First-principles data

[transition-state theory with Eckart tunneling on PBE0-D3(BJ)//ωB97X-D3(BJ)] gas-phase oxidative addition Ir(EtCp) + CH4 → IrH(EtCp)(CH3) (remark: the same calculation in ωB97M-V missed its lab check on rates; needs a change of spin, so may be far slower; overstated, as the saddle lies below the reactants; may be far slower at low pressure; strong spin-orbit coupling is left out): log10 of the singlet-channel high-pressure limiting rate coefficient in cm³ molecule⁻¹ s⁻¹ at 100 °C = -9.2, log10 of the singlet-channel high-pressure limiting rate coefficient in cm³ molecule⁻¹ s⁻¹ at 200 °C = -9.2, log10 of the singlet-channel high-pressure limiting rate coefficient in cm³ molecule⁻¹ s⁻¹ at 300 °C = -9.4, log10 of the singlet-channel high-pressure limiting rate coefficient in cm³ molecule⁻¹ s⁻¹ at 400 °C = -9.8
[one-shot HSE06 on r2SCAN+rVV10 orbitals and geometries] 5-cation-layer free-standing R3 HfO2(111) slab, indexed on a 5.1 × 5.1 × 5.1 Å cell, with 2 H2O taken up on each face per 44 Å² cell, faces named by its polarization as cut (remark: not checked against measurements; the film left that phase as it relaxed, and what it became depends on the search): surface excess energy per unit area relative to the parent crystal and gaseous H2O at 0 K, averaged over both sides = -0.065 J m-2, relative energy (references: bulk monoclinic P21/c and free H2O, 0 K) = 193.1 meV per cation
[RPBE//rev-vdW-DF2] BH3* → BH2* + H* on Mo(110): Ea from the adsorbed reactant = 0.35 eV, ETS − E(gas-phase reactant) = -2.09 eV
[PBE0-D3(BJ)//ωB97X-D3(BJ)] the gas-phase dissociative electron attachment e⁻ + Ni(MeCp) → Ni + MeCp⁻ (remark: not checked against measurements): thermochemical reaction threshold ΔE(0 K) = 1.00 eV
[GGA-PBEsol] Pca2₁ ZrO2 with 12.5% Ce on the cation sites, (111) layer biaxially strained by -2%, one Zr28Ce4O64 quasirandom cell, no configurational averaging (remark: not checked against measurements): average clamped static dielectric constant = 29.5, film k value (static, out-of-plane, fixed strain) = 30.1, average high-frequency dielectric constant ε∞ = 5.82, static dielectric tensor component ε11 at fixed strain, with 1 along the long axis a = 23.8, static relative permittivity εr along the b axis at constant strain = 29.7, static dielectric constant along the polar c axis at fixed strain = 35.1
[HSE06-D3(BJ)//r2SCAN+rVV10] HfF4(100), reaction Hf* + 4 F* + 2 CH3OH(g) → Hf vacancy + HfF2(OCH3)2(g) + 2 HF(g) at a top Hf atom (originally bonded to 6 F), 1.52 nm² cell (remark: r2SCAN+rVV10 missed its lab check on which materials etch): overall ΔE per removed atom = 3.94 eV
[transition-state theory on r2SCAN on r2SCAN+rVV10 geometries] amorphous phase of Nb2O5, one Ne atom (remark: not checked against measurements; a learned potential made the glass; uncertain by an order of magnitude or more; a real film may be far more permeable; in some cells the top is approximate, as no saddle converged): log10 permeability in mol/(m s Pa) at 25 °C (dilute-gas limit, median of 5 cells) = -30.1, log10 permeability in mol/(m s Pa) at 200 °C (dilute-gas limit, median of 5 cells) = -24.0, log10 permeability in mol/(m s Pa) at 400 °C (dilute-gas limit, median of 5 cells) = -20.9
[RPBE//rev-vdW-DF2] Si2 adsorbed on Ru(10-15) (remark: the same calculation in rev-vdW-DF2 missed its lab check; an adsorbate's atoms are at most weakly bonded to each other): formation energy (reference species: SiH4(g), H2(g)) = -3.67 eV
[transition-state theory with Eckart tunneling on PW6B95-D3(BJ)//ωB97X-D3(BJ)] gas-phase formation of MoHCl4 and SiH3SiH2Cl from MoCl5 and Si2H6 via ligand exchange (remark: not checked against measurements): log10 of the bimolecular rate constant in cm³/(molecule·s) at 100 °C (high-pressure limit) = -20.8, log10 of the bimolecular rate constant in cm³/(molecule·s) at 200 °C (high-pressure limit) = -19.5, log10 of the bimolecular rate constant in cm³/(molecule·s) at 300 °C (high-pressure limit) = -18.7, log10 of the bimolecular rate constant in cm³/(molecule·s) at 400 °C (high-pressure limit) = -18.1
[r2SCAN+rVV10] monoclinic (P21/c) HfO2 with La on 3.12% of the cation sites and Ta on 3.12% of the cation sites, stress-free, one quasi-random Hf30LaTaO64 cell: average clamped static dielectric constant = 18.0, smallest principal component of the clamped static dielectric tensor = 14.7, middle eigenvalue of the static dielectric tensor at fixed strain = 18.8, maximum principal value of the clamped static dielectric tensor (constant strain) = 20.5
[RPBE-D3//r2SCAN+rVV10] HfBr4/Cu2O(111), clean surface, molecularly adsorbed at 0.81 per nm² (remark: not checked against measurements; partly dissociated, with a bond stretched by over 18%; the gap nearly closes, so it's sensitive to the cell and method; the surface is metastable, as it has a lower form; a bond of the surface opens): Ead (negative values indicate attraction to the surface) = -4.04 eV
[r2SCAN+rVV10 + harmonic transition-state theory on rescaled rev-vdW-DF2 geometries and vibrations] inward transport of atomic boron at the CoSi2 (111) facet terminated by silicon, 2.0 B atoms/nm², from the lowest-energy site within 2.58 Å below the surface to the lowest-energy site at a depth of 2.58–5.16 Å (remark: not checked against measurements; the thin clean slab is slightly more stable with its upper planes slid; metastable, as a structure with a displaced host atom lies over 1 eV lower): base-10 logarithm of the rate constant in s⁻¹ at 200 °C = 7.5, base-10 logarithm of the rate constant in s⁻¹ at 300 °C = 8.5, base-10 logarithm of the rate constant in s⁻¹ at 400 °C = 9.2